With r2SCAN+rVV10, we obtain for C₁₇H₁₂Cl₄N₂O₄ (P1̄, no. 2) a formation energy relative to the convex hull of 285 meV per atom, an energy of cohesion of 5.00 eV per atom and a ρ_calc of 1.67 g/cm3.

With r2SCAN meta-GGA, we obtain for Ho1 Ir1 (Pm3̄m, no. 221) a λ_dip (reflectance) of 460 nm and a reflectance at the dip of 29 %.